{"formula": "ZnSe", "sg": "P-3m1", "expt.": "ZnSe (F-43m): density 5.263 g/cm³", "xc": "rev-vdW-DF2", "volumetric mass density [g/cm3]": 5.095, "average distance from each atom to its closest neighbor [Å]": 2.463, "a [Å]": 4.055, "c-axis length [Å]": 6.608, "average Zn-site bond length (4 nearest neighbors) [Å]": 2.513}
{"formula": "cubic TaMoW2", "sg": "Fm-3m", "xc": "r²SCAN", "volumetric mass density [g/cm3]": 16.41, "average distance from each atom to its closest neighbor [Å]": 2.767, "a [Å]": 6.390, "average Mo-site bond length (8 nearest neighbors) [Å]": 2.767}
{"formula": "PtTeSe", "sg": "Pmn21", "xc": "r²SCAN", "volumetric mass density [g/cm3]": 9.486, "average distance from each atom to its closest neighbor [Å]": 2.618, "a [Å]": 4.017, "b-axis length [Å]": 5.587, "c-axis length [Å]": 6.267, "average Pt-site bond length (6 nearest neighbors) [Å]": 2.640}
{"formula": "orthorhombic Cr3Ni", "sg": "Cmmm", "xc": "r²SCAN", "volumetric mass density [g/cm3]": 8.047, "average distance from each atom to its closest neighbor [Å]": 2.414, "a [Å]": 2.906, "b-axis length [Å]": 3.854, "c-axis length [Å]": 7.910, "average Ni-site bond length (14 nearest neighbors) [Å]": 2.581}
{"formula": "tetragonal LuZrN2", "sg": "P4/mmm", "xc": "r²SCAN", "volumetric mass density [g/cm3]": 9.700, "average distance from each atom to its closest neighbor [Å]": 2.325, "a [Å]": 3.291, "c-axis length [Å]": 4.650, "average Lu-site bond length (6 nearest neighbors) [Å]": 2.326}
{"formula": "orthorhombic CoSiPt4", "sg": "Cmmm", "xc": "PBEsol", "volumetric mass density [g/cm3]": 17.49, "average distance from each atom to its closest neighbor [Å]": 2.554, "a [Å]": 3.902, "b-axis length [Å]": 11.01, "c-axis length [Å]": 3.833, "average Si-site bond length (12 nearest neighbors) [Å]": 2.623}
{"formula": "rhombohedral Ni2CrAl3O8", "sg": "R-3m", "xc": "r²SCAN", "volumetric mass density [g/cm3]": 4.664, "average distance from each atom to its closest neighbor [Å]": 1.920, "a [Å]": 5.673, "c-axis length [Å]": 14.50, "average Ni-site bond length (4 nearest neighbors) [Å]": 1.958}
{"formula": "trigonal Co4In3Sn2Sb", "sg": "P3m1", "xc": "r²SCAN", "volumetric mass density [g/cm3]": 8.463, "average distance from each atom to its closest neighbor [Å]": 2.522, "a [Å]": 4.016, "c-axis length [Å]": 13.19, "average Co-site bond length (8 nearest neighbors) [Å]": 2.634}